DFT results

formula  symmetry  system  method  result
rhombohedral Ba2MgB6O12  R-3, no. 148  (01-15) facet  DD-RSH-CAM, as a correction to r²SCAN  EA (DD-RSH-CAM) -0.24 eV
Li6TeS2  P-31m  (10-11) surface  DD-RSH-CAM, as a correction to r²SCAN  EA (DD-RSH-CAM) 1.57 eV; E_vac − E_VBM (DD-RSH-CAM, lowest-energy surface) 5.92 eV